{"compound": "Pb5O8 (100) surface", "space_group": "C2/m", "system": "slab: large", "method": "the study of adsorption in HSE06 (starting from r2SCAN's structures)", "OH adsorption energy (HSE06) [eV]": 2.35}
{"compound": "TlSrPb2SnV3O12 (001) surface", "space_group": "P-1", "system": "slab: large", "method": "the study of adsorption in HSE06 (starting from r2SCAN's structures)", "OH adsorption energy (HSE06) [eV]": 1.34}
{"compound": "Ni5Nb4O15", "space_group": "P-3", "system": "(0001) surface, slab: large", "method": "the study of adsorption in HSE06 (starting from r2SCAN's structures)", "OH adsorption energy (HSE06) [eV]": 1.33}
{"compound": "columbite-type MgV2O6", "space_group": "Pbcn", "system": "(010) surface, slab: large", "method": "the study of adsorption in HSE06 (starting from r2SCAN's structures)", "OH adsorption energy (HSE06) [eV]": 2.03}
{"compound": "rutile TiO2", "space_group": "P42/mnm", "system": "(100) surface, slab: large", "method": "the study of adsorption in HSE06 (starting from r2SCAN's structures)", "OH adsorption energy (HSE06) [eV]": 2.21}
{"compound": "ilmenite-type NiMnO3 (0001) surface", "system": "slab: large", "method": "the study of adsorption in HSE06 (starting from r2SCAN's structures)", "OH adsorption energy (HSE06) [eV]": 1.36}
{"compound": "Bi2SbO6 (100) surface", "space_group": "C2/c", "system": "slab: large", "method": "the study of adsorption in HSE06 (starting from r2SCAN's structures)", "OH adsorption energy (HSE06) [eV]": 2.39}
{"compound": "A-type lanthanum sesquioxide (01-11) surface", "system": "slab: large", "method": "the study of adsorption in HSE06 (starting from r2SCAN's structures)", "OH adsorption energy (HSE06) [eV]": 1.25}